Relaxed structures from a DFT study of Zr(NMe2)4 adsorbed on Si(111), with one CH3 on each top Si atom

They can include metastable forms and reference structures, such as a clean host or a free molecule. Learned potentials proposed many of the starting structures, and made any amorphous part.

A slab (C17H60N4Si54Zr), relaxed in r2SCAN+rVV10 with the first 27 atoms held:
136
Lattice="11.531 0 0 -5.7655 9.9862 0 0 0 35" pbc="T T F"
H 1.919 1.111 5
H 5.762 1.111 5
H 9.606 1.111 5
H -0.003 4.44 5
H 3.841 4.44 5
H 7.684 4.44 5
H -1.925 7.769 5
H 1.919 7.769 5
H 5.762 7.769 5
Si 1.922 1.11 6.495
Si 5.766 1.11 6.495
Si 9.609 1.11 6.495
Si 0 4.438 6.495
Si 3.844 4.438 6.495
Si 7.687 4.438 6.495
Si -1.922 7.767 6.495
Si 1.922 7.767 6.495
Si 5.766 7.767 6.495
Si 0 0 7.28
Si 3.844 0 7.28
Si 7.687 0 7.28
Si -1.922 3.329 7.28
Si 1.922 3.329 7.28
Si 5.766 3.329 7.28
Si -3.844 6.657 7.28
Si 0 6.657 7.28
Si 3.844 6.657 7.28
Si 0 0.003 9.628
Si 3.844 -0.001 9.628
Si 7.687 0.002 9.629
Si -1.923 3.33 9.629
Si 1.921 3.329 9.628
Si 5.765 3.329 9.629
Si -0.002 6.659 9.629
Si 3.844 6.659 9.629
Si 7.685 6.658 9.629
Si -0.001 2.221 10.416
Si 3.844 2.218 10.412
Si 7.687 2.22 10.418
Si -1.924 5.549 10.413
Si 1.921 5.548 10.409
Si 5.764 5.547 10.417
Si -3.844 8.877 10.412
Si 0.001 8.877 10.416
Si 3.845 8.879 10.413
Si -0.002 2.224 12.767
Si 3.844 2.217 12.761
Si 7.687 2.22 12.769
Si -1.926 5.547 12.763
Si 1.92 5.548 12.756
Si 5.761 5.546 12.768
Si -3.845 8.875 12.761
Si 0.003 8.875 12.766
Si 3.844 8.88 12.762
Si 1.922 1.109 13.547
Si -1.922 7.766 13.549
Si 5.765 1.108 13.558
Si 9.61 1.11 13.56
Si -0.001 4.446 13.554
Si 3.836 4.434 13.551
Si 7.685 4.439 13.561
Si 1.929 7.763 13.551
Si 5.764 7.768 13.552
C 1.913 1.112 15.453
C 5.768 1.112 15.466
C 9.613 1.112 15.468
C 3.824 4.424 15.454
C 7.688 4.441 15.47
C -0.002 4.466 15.457
C -1.914 7.781 15.453
C 1.949 7.763 15.452
C 5.776 7.761 15.457
H 0.9 0.953 15.829
H 2.27 2.066 15.843
H 4.451 3.618 15.839
H -1.013 4.328 15.846
H 2.815 4.283 15.847
H 0.38 5.412 15.847
H -1.259 7.003 15.85
H 2.583 6.967 15.849
H 6.42 6.963 15.829
H -1.554 8.742 15.824
H 2.328 8.713 15.833
H 2.547 0.32 15.856
H 6.371 0.289 15.856
H 10.211 0.287 15.86
H 4.755 1.003 15.86
H 8.599 1.008 15.861
H 6.18 2.046 15.854
H 10.03 2.044 15.856
H 8.283 3.613 15.86
H 0.623 3.668 15.86
H 6.674 4.343 15.862
H 4.204 5.365 15.856
H 8.11 5.37 15.858
H -2.916 7.62 15.857
H 0.947 7.616 15.86
H 4.774 7.597 15.859
H 6.15 8.706 15.854
H 0.375 2.189 17.746
H -0.211 8.68 17.712
H 5.622 5.972 17.791
H 4.829 4.449 18.194
H 1.478 8.738 18.22
H 2.875 2.182 18.305
H -0.59 3.555 18.309
H -1.564 6.564 18.318
H 4.453 8.146 18.48
C 0.481 8.411 18.523
C 0.225 2.884 18.584
C 5.025 5.458 18.559
N 3.791 6.157 18.83
N 0.465 6.995 18.793
N 1.426 3.628 18.882
C 2.542 2.752 19.185
C -0.858 6.529 19.161
Zr 1.865 5.586 19.326
C 4.044 7.512 19.282
H -0.101 2.282 19.447
H 0.179 8.997 19.407
H 3.407 3.328 19.541
H 5.659 5.384 19.458
H -0.823 5.487 19.509
H 3.117 7.994 19.621
H 2.293 2.028 19.975
H -1.286 7.122 19.984
H 4.748 7.543 20.127
N 1.747 5.683 21.393
H 1.353 7.748 21.404
H 2.086 3.646 21.772
C 1.526 6.924 22.102
C 1.935 4.584 22.311
H 2.382 7.197 22.738
H 0.645 6.862 22.761
H 1.061 4.449 22.967
H 2.807 4.737 22.967

A slab (C17H60N4Si54Zr), relaxed in r2SCAN+rVV10 with the first 27 atoms held:
136
Lattice="11.531 0 0 -5.7655 9.9862 0 0 0 35" pbc="T T F"
H 1.919 1.111 5
H 5.762 1.111 5
H 9.606 1.111 5
H -0.003 4.44 5
H 3.841 4.44 5
H 7.684 4.44 5
H -1.925 7.769 5
H 1.919 7.769 5
H 5.762 7.769 5
Si 1.922 1.11 6.495
Si 5.766 1.11 6.495
Si 9.609 1.11 6.495
Si 0 4.438 6.495
Si 3.844 4.438 6.495
Si 7.687 4.438 6.495
Si -1.922 7.767 6.495
Si 1.922 7.767 6.495
Si 5.766 7.767 6.495
Si 0 0 7.28
Si 3.844 0 7.28
Si 7.687 0 7.28
Si -1.922 3.329 7.28
Si 1.922 3.329 7.28
Si 5.766 3.329 7.28
Si -3.844 6.657 7.28
Si 0 6.657 7.28
Si 3.844 6.657 7.28
Si 0.001 0.001 9.628
Si 3.843 0 9.629
Si 7.688 0 9.629
Si -1.922 3.33 9.629
Si 1.923 3.329 9.628
Si 5.766 3.329 9.629
Si -3.843 6.657 9.629
Si 0 6.657 9.628
Si 3.844 6.657 9.628
Si 0 2.22 10.413
Si 3.845 2.219 10.414
Si 7.689 2.219 10.414
Si -1.921 5.548 10.416
Si 1.922 5.547 10.413
Si 5.767 5.548 10.414
Si -3.843 8.876 10.415
Si 0 8.876 10.412
Si 3.846 8.876 10.412
Si 0 2.219 12.762
Si 3.845 2.219 12.764
Si 7.69 2.219 12.764
Si -1.919 5.547 12.768
Si 1.921 5.547 12.762
Si 5.767 5.548 12.764
Si -3.844 8.876 12.766
Si -0.001 8.877 12.761
Si 3.846 8.874 12.761
Si 1.922 7.768 13.546
Si 1.922 1.111 13.552
Si 5.769 1.109 13.552
Si 9.612 1.106 13.551
Si 0.004 4.436 13.559
Si 3.845 4.439 13.551
Si 7.689 4.438 13.555
Si -1.921 7.768 13.556
Si 5.767 7.765 13.558
C 1.911 1.109 15.456
C 5.771 1.098 15.457
C 9.625 1.105 15.457
C 0.006 4.441 15.465
C 3.851 4.432 15.455
C 7.696 4.431 15.462
C -1.913 7.768 15.462
C 1.934 7.765 15.451
C 5.77 7.76 15.466
H 2.54 0.307 15.847
H 6.394 0.289 15.843
H 10.205 0.266 15.845
H 0.901 0.961 15.841
H 4.76 0.956 15.842
H 10.072 2.025 15.839
H 4.489 3.633 15.835
H 8.302 3.607 15.843
H -1.288 6.959 15.846
H 2.554 6.95 15.827
H 2.335 8.701 15.845
H 8.613 1.031 15.861
H 6.153 2.038 15.858
H 2.283 2.053 15.86
H 0.623 3.636 15.871
H -1.005 4.311 15.856
H 2.848 4.273 15.854
H 6.686 4.317 15.86
H 0.391 5.387 15.851
H 4.226 5.378 15.852
H 8.11 5.361 15.856
H 6.374 6.936 15.851
H -2.92 7.631 15.86
H 0.927 7.634 15.853
H 4.758 7.646 15.858
H -1.521 8.708 15.855
H 6.182 8.691 15.86
H 3.842 2.134 17.654
H 9.641 3.17 17.766
H -1.639 5.615 17.817
H 1.854 5.607 17.866
H 3.406 6.361 18.248
H 1.879 0.624 18.254
H 1.893 7.267 18.465
C 3.717 2.598 18.643
H 4.032 3.642 18.561
C 2.359 6.276 18.581
C -1.566 3.147 18.817
C -1.334 5.525 18.871
H -1.061 2.189 18.978
N 2.353 2.509 19.111
N -0.697 4.255 19.138
H -0.658 6.356 19.095
C 1.919 1.133 19.229
H 4.417 2.087 19.324
H 9.053 3.15 19.434
H -2.243 5.661 19.478
H 0.919 1.074 19.673
H 2.593 0.549 19.875
Zr 1.192 4.012 19.943
N 2.246 5.767 19.93
H 3.95 6.737 20.714
C 2.874 6.618 20.909
H 2.433 7.627 20.914
N 0.887 3.43 21.89
H 2.755 6.194 21.907
H 2.902 2.839 22.013
H -1.156 3.844 22.082
C 1.993 2.847 22.623
C -0.336 3.418 22.661
H 1.786 1.807 22.921
H -0.621 2.395 22.955
H 2.215 3.411 23.542
H -0.236 4.001 23.589

A slab (C17H60N4Si54Zr), relaxed in r2SCAN+rVV10 with the first 27 atoms held:
136
Lattice="11.531 0 0 -5.7655 9.9862 0 0 0 35" pbc="T T F"
H 1.919 1.111 5
H 5.762 1.111 5
H 9.606 1.111 5
H -0.003 4.44 5
H 3.841 4.44 5
H 7.684 4.44 5
H -1.925 7.769 5
H 1.919 7.769 5
H 5.762 7.769 5
Si 1.922 1.11 6.495
Si 5.766 1.11 6.495
Si 9.609 1.11 6.495
Si 0 4.438 6.495
Si 3.844 4.438 6.495
Si 7.687 4.438 6.495
Si -1.922 7.767 6.495
Si 1.922 7.767 6.495
Si 5.766 7.767 6.495
Si 0 0 7.28
Si 3.844 0 7.28
Si 7.687 0 7.28
Si -1.922 3.329 7.28
Si 1.922 3.329 7.28
Si 5.766 3.329 7.28
Si -3.844 6.657 7.28
Si 0 6.657 7.28
Si 3.844 6.657 7.28
Si 0 0.001 9.629
Si 3.842 0.002 9.628
Si 7.688 0.001 9.629
Si -1.921 3.329 9.629
Si 1.922 3.328 9.628
Si 5.766 3.329 9.629
Si -3.845 6.658 9.63
Si 0.001 6.656 9.627
Si 3.845 6.659 9.628
Si 0.001 2.219 10.417
Si 3.844 2.221 10.416
Si 7.689 2.22 10.414
Si -1.922 5.549 10.413
Si 1.925 5.547 10.411
Si 5.765 5.547 10.416
Si -3.844 8.877 10.416
Si -0.001 8.876 10.407
Si 3.845 8.878 10.415
Si 0.001 2.22 12.769
Si 3.846 2.222 12.767
Si 7.69 2.218 12.764
Si -1.922 5.549 12.762
Si 1.928 5.544 12.76
Si 5.766 5.547 12.767
Si -3.842 8.88 12.767
Si 0 8.871 12.753
Si 3.846 8.876 12.765
Si 5.768 1.102 13.541
Si 0.003 4.444 13.547
Si 1.922 7.763 13.543
Si 1.926 1.113 13.56
Si 9.611 1.108 13.56
Si 3.847 4.439 13.569
Si 7.69 4.438 13.554
Si -1.92 7.767 13.555
Si 5.769 7.766 13.555
C 5.769 1.103 15.444
C 1.894 7.77 15.446
C 1.922 1.102 15.467
C 9.608 1.113 15.468
C 3.847 4.436 15.477
C 7.688 4.448 15.461
C 0.021 4.453 15.45
C -1.921 7.769 15.463
C 5.756 7.758 15.461
H 6.374 0.287 15.843
H 0.91 0.956 15.848
H 4.755 0.993 15.835
H 6.174 2.041 15.826
H 0.661 3.656 15.832
H 6.671 4.358 15.847
H 0.403 5.399 15.839
H 8.113 5.377 15.847
H 4.741 7.627 15.837
H 0.871 7.673 15.814
H 2.299 8.707 15.832
H 2.544 0.29 15.85
H 10.211 0.292 15.863
H 8.595 1.004 15.859
H 2.302 2.041 15.877
H 10.019 2.048 15.854
H 4.475 3.631 15.865
H 8.276 3.618 15.859
H -0.982 4.3 15.856
H 2.838 4.292 15.872
H 4.227 5.378 15.878
H -1.325 6.943 15.856
H 2.48 6.95 15.866
H 6.366 6.942 15.855
H -2.936 7.666 15.851
H -1.505 8.7 15.853
H 6.146 8.695 15.863
H 0.218 2.312 17.761
H 3.393 8.095 17.819
H 6.459 3.176 17.861
H 4.918 2.326 18.019
H 0.978 7.36 18.267
H 0.027 3.964 18.359
H 2.334 1.031 18.467
H 4.687 7.078 18.466
C 5.674 2.887 18.575
C 0.388 2.969 18.627
C 3.694 7.48 18.679
N 2.757 6.411 18.929
N 1.78 3.013 19.001
N 5.093 4.042 19.215
H 6.842 5.233 19.225
C 1.413 6.894 19.164
C 2.29 1.699 19.341
H 6.141 2.199 19.3
H -0.238 2.585 19.448
H 0.749 6.07 19.454
H 3.777 8.164 19.541
Zr 3.106 4.485 19.557
H 3.312 1.764 19.744
C 6.088 4.824 19.916
H 1.378 7.637 19.976
H 1.674 1.204 20.107
H 5.628 5.672 20.434
H 6.623 4.231 20.675
N 2.864 4.683 21.603
H 3.633 6.638 21.651
H 2.014 2.791 21.933
C 3.27 5.864 22.333
C 2.325 3.678 22.49
H 2.432 6.296 22.903
H 1.444 4.049 23.038
H 4.073 5.649 23.055
H 3.06 3.358 23.246

A slab (C17H60N4Si54Zr), relaxed in r2SCAN+rVV10 with the first 27 atoms held:
136
Lattice="11.531 0 0 -5.7655 9.9862 0 0 0 35" pbc="T T F"
H 1.919 1.111 5
H 5.762 1.111 5
H 9.606 1.111 5
H -0.003 4.44 5
H 3.841 4.44 5
H 7.684 4.44 5
H -1.925 7.769 5
H 1.919 7.769 5
H 5.762 7.769 5
Si 1.922 1.11 6.495
Si 5.766 1.11 6.495
Si 9.609 1.11 6.495
Si 0 4.438 6.495
Si 3.844 4.438 6.495
Si 7.687 4.438 6.495
Si -1.922 7.767 6.495
Si 1.922 7.767 6.495
Si 5.766 7.767 6.495
Si 0 0 7.28
Si 3.844 0 7.28
Si 7.687 0 7.28
Si -1.922 3.329 7.28
Si 1.922 3.329 7.28
Si 5.766 3.329 7.28
Si -3.844 6.657 7.28
Si 0 6.657 7.28
Si 3.844 6.657 7.28
Si -0.001 0.001 9.628
Si 3.847 -0.001 9.628
Si 7.688 0.001 9.628
Si -1.922 3.328 9.629
Si 1.922 3.329 9.63
Si 5.767 3.327 9.628
Si -3.843 6.657 9.628
Si 0 6.658 9.629
Si 3.844 6.657 9.629
Si 0 2.219 10.414
Si 3.845 2.217 10.413
Si 7.688 2.219 10.418
Si -1.921 5.547 10.413
Si 1.922 5.549 10.413
Si 5.767 5.546 10.411
Si -3.842 8.878 10.407
Si 0.005 8.877 10.416
Si 3.844 8.877 10.415
Si 0 2.22 12.764
Si 3.847 2.216 12.762
Si 7.688 2.218 12.77
Si -1.92 5.546 12.763
Si 1.925 5.548 12.762
Si 5.771 5.545 12.759
Si -3.84 8.88 12.754
Si 0.008 8.874 12.767
Si 3.844 8.876 12.765
Si 3.848 4.436 13.543
Si -1.921 7.768 13.541
Si 5.772 7.767 13.537
Si 1.923 1.109 13.552
Si 5.767 1.107 13.561
Si 9.612 1.108 13.56
Si 0.004 4.439 13.555
Si 7.691 4.438 13.559
Si 1.929 7.763 13.567
C 3.822 4.437 15.445
C -1.909 7.769 15.444
C 5.775 7.757 15.439
C 1.922 1.107 15.459
C 5.759 1.111 15.469
C 9.61 1.104 15.467
C 0 4.422 15.461
C 7.687 4.441 15.467
C 1.933 7.76 15.474
H 2.334 2.041 15.847
H 0.585 3.58 15.837
H -1.016 4.319 15.846
H 2.8 4.305 15.804
H 4.194 5.38 15.848
H -1.271 6.967 15.82
H 6.419 6.965 15.825
H 4.767 7.583 15.821
H -1.52 8.713 15.831
H 6.13 8.707 15.844
H 2.525 0.286 15.852
H 6.358 0.288 15.865
H 10.21 0.28 15.857
H 0.909 0.998 15.85
H 4.744 1.004 15.855
H 8.595 0.992 15.854
H 6.17 2.045 15.858
H 10.019 2.036 15.862
H 4.432 3.631 15.857
H 8.284 3.617 15.861
H 6.672 4.337 15.855
H 0.425 5.338 15.877
H 8.101 5.372 15.858
H 2.559 6.96 15.873
H -2.909 7.624 15.854
H 0.924 7.613 15.865
H 2.31 8.706 15.867
H 5.456 5.844 17.732
H 1.983 3.956 17.847
H -1.31 5.886 17.839
H -0.244 8.15 17.874
H 4.389 8.148 17.977
H 1.089 2.538 18.403
H 2.867 2.513 18.357
C 1.992 3.142 18.59
H 4.833 4.535 18.747
C 5.057 5.605 18.728
C -0.888 5.719 18.841
H -0.7 4.647 18.946
C 0.104 7.896 18.886
N 3.875 6.378 19.04
N 0.328 6.476 19.049
C 4.128 7.803 18.988
H 1.024 8.462 19.063
H 3.245 8.368 19.306
H 5.869 5.794 19.448
H -1.671 5.997 19.565
H -0.654 8.272 19.591
H 4.954 8.094 19.656
N 2.035 3.68 19.931
Zr 2.087 5.724 19.851
H 1.125 2.035 20.893
H 2.893 1.986 20.856
C 2.029 2.661 20.95
N 2.119 6.432 21.781
H 2.063 3.119 21.939
H 4.213 6.445 21.935
H 0.035 6.611 21.946
C 3.331 6.705 22.525
C 0.937 6.803 22.531
H 3.409 7.769 22.798
H 0.944 7.871 22.799
H 3.37 6.129 23.461
H 0.859 6.235 23.47
